Computed values

[PET-MAD-S 1.6 (machine-learned potential)] ZnTi2O4 (space group #227), -1% biaxial strain parallel to (111): cell volume per atom = 10.7 Å^3/atom
[rigid-ion Morse (force field)] Zr3TiO8 (space group P-43m), +1.2% biaxial strain in the (001) plane: cell volume per atom = 11.3 Å^3/atom